Calculated properties

Calculations on AgCu4NiAl2 (No. 6) with PET-OMat-S (machine-learned potential) yield a cell volume per atom of 13.0 Å³/atom.
Calculations on Ru2Co2Ni3 (No. 65) (on the lattice of Fe2Co2Ni3) with DFT-HSE06 yield a calculated band-gap energy of 0.00 eV.
With DFT-HSE06, we obtain for Tl2Cu2STe (No. 38) an average electron effective mass of 0.25 m_e.
With DFT-r2SCAN, we obtain for ScAgAlSn (No. 47) a cell volume per atom of 19.4 Å³/atom.
Calculations on ZrNbGaC (No. 187) (P-6m2 order with 33% unlike pairs) with DFT-PBEsol yield a cell volume per atom of 15.2 Å³/atom.
Calculations on a freestanding sheet of Sn2PtS6 with DFT (LDA) yield a calculated smallest valence-to-conduction band gap at the same k-point of 1.848 eV.
With DFT-PBEsol, we obtain for ZnRhCo2C (No. 123) a formation energy per atom of -0.07 eV per atom.
With DFT (LDA), we obtain for neptunium disilicide (No. 15) (+3.6% uniaxial strain along [010], other dimensions held) a net spin moment of 0.00 Bohr magnetons per atom.